3C-silicon carbide, Ca incorporated on the Si sublattice, defect charge -1, spin moment 1 μ_B, 1×10²⁰ defects per cm³, phonon-electron scattering not included
functional: r2SCAN + T-matrix and Boltzmann transport
remark: this method missed its lab check on dopants that give free carriers; the defect's scattering is probably a little low; leaves out scattering by the defect's spin or reorientation; may not be converged in the phonon mesh
phonon thermal conductivity at 300 K with mean free paths limited to 20 nm by boundary scattering: 29.5 W/mK
phonon thermal conductivity at 300 K with mean free paths limited to 100 nm by boundary scattering: 63.1 W/mK
phonon thermal conductivity at 300 K with mean free paths limited to 1000 nm by boundary scattering: 103 W/mK